{"formula": "ScFeSi", "sg": "Pnma", "xc": "r2SCAN", "energy of formation [eV/atom]": -0.61}
{"formula": "NiCu3Fr2F10", "sg": "P-1", "xc": "r2SCAN+U", "energy of formation [eV/atom]": -2.24}
{"formula": "Zn9Ag2Mg", "sg": "R-3m", "xc": "r2SCAN", "energy of formation [eV/atom]": -0.06}
{"formula": "Ga4V2Y", "sg": "I4/mmm", "xc": "r2SCAN", "energy of formation [eV/atom]": -0.51}